a 3-atom Ru cluster on bare α-Al2O3(0001), lowest form found, unreacted with the surface
functional: rev-vdW-DF2
remark: the same calculation in r2SCAN+rVV10 missed its lab check; the flat form isn't level
−E_form per atom of the adsorbed cluster, relative to isolated adatoms (positive = stable): 1.85 eV
energy cost of splitting off one atom as an isolated adatom: 2.59 eV
formation energy per atom relative to the bulk metal: 3.27 eV
E_b = (E_slab + n E_atom − E_cluster/slab)/n: 3.89 eV

a 3-atom Ru cluster on TiN(111), with a full layer of F in the places of the next N, lowest form found, including any reaction with the surface
functional: r2SCAN+rVV10
remark: this method missed its lab check; it reacts with the surface, and a lower structure may well be missing; an idealized termination
−E_form per atom of the adsorbed cluster, relative to isolated adatoms (positive = stable): 1.38 eV
formation energy per atom relative to the bulk metal: 2.69 eV
E_b = (E_slab + n E_atom − E_cluster/slab)/n: 3.98 eV

Mo_n (n = 5) on an α-cristobalite SiO2(101) slab with 4.9 surface Si-H bonds per nm², lowest-energy isomer identified, without surface reaction
functional: DFT-PBEsol
remark: the same calculation in r2SCAN+rVV10 missed its lab check; rests on an intact structure that is metastable against reacting with the surface
−E_form per atom of the adsorbed cluster, relative to isolated adatoms (positive = stable): 3.78 eV
energy cost of splitting off one atom as an isolated adatom: 5.33 eV
formation energy per atom relative to the bulk metal: 3.22 eV
E_b = (E_slab + n E_atom − E_cluster/slab)/n: 3.90 eV

a 3-atom Ir cluster on β-Si3N4(0001) with 6.0 Si-H and 6.0 NH per nm², lowest form found, including any reaction with the surface
functional: rev-vdW-DF2
remark: the same calculation in r2SCAN+rVV10 missed its lab check; it reacts with the surface, and a lower structure may well be missing
−E_form per atom of the adsorbed cluster, relative to isolated adatoms (positive = stable): 1.48 eV
formation energy per atom relative to the bulk metal: 2.06 eV
E_b = (E_slab + n E_atom − E_cluster/slab)/n: 5.65 eV

2-atom tungsten cluster adsorbed on θ-TaN(0001) whose next N sites are all filled by NH, lowest-energy isomer identified, without surface reaction
functional: r2SCAN+rVV10
remark: this method missed its lab check; rests on an intact structure that is metastable against reacting with the surface; the program warned about an electronic state; the slab's magnetism may be an artefact; an idealized termination
−E_form per atom of the adsorbed cluster, relative to isolated adatoms (positive = stable): 0.20 eV
energy cost of splitting off one atom as an isolated adatom: 0.40 eV
formation energy per atom relative to the bulk metal: 3.79 eV
E_b = (E_slab + n E_atom − E_cluster/slab)/n: 4.56 eV

Rh_n cluster (n = 4) adsorbed on a 1T-phase SnS2 monolayer, lowest-energy isomer identified, without surface reaction
functional: HSE06+D3(BJ)//r2SCAN+rVV10
remark: the same calculation in r2SCAN+rVV10 missed its lab check; rests on an intact structure that is metastable against reacting with the surface; the flat form isn't level
−E_form per atom of the adsorbed cluster, relative to isolated adatoms (positive = stable): -0.61 eV
E_b = (E_slab + n E_atom − E_cluster/slab)/n: 3.64 eV
E_2 + E_2 − E_N (adsorbed clusters, N the total number of atoms): -0.07 eV

a 6-atom Ta cluster on a free monolayer of MoS2, with one top S in 16 missing, lowest form found, unreacted with the surface
functional: r2SCAN+rVV10
remark: this method missed its lab check; each separated part has a vacancy of its own; rests on an intact structure that is metastable against reacting with the surface
−E_form per atom of the adsorbed cluster, relative to isolated adatoms (positive = stable): -0.13 eV
energy cost of splitting off one atom as an isolated adatom: 0.96 eV
E_4 + E_2 − E_N (adsorbed clusters, N the total number of atoms): 1.45 eV
E_3 + E_3 − E_N (adsorbed clusters, N the total number of atoms): 2.10 eV

2-atom Rh cluster on bare β-Mo2N(001), lowest-energy isomer identified, without surface reaction
functional: RPBE
remark: the same calculation in r2SCAN+rVV10 missed its lab check; rests on an intact structure that is metastable against reacting with the surface
−E_form per atom of the adsorbed cluster, relative to isolated adatoms (positive = stable): -0.40 eV
energy cost of splitting off one atom as an isolated adatom: -0.80 eV
formation energy per atom relative to the bulk metal: 0.79 eV
E_b = (E_slab + n E_atom − E_cluster/slab)/n: 4.19 eV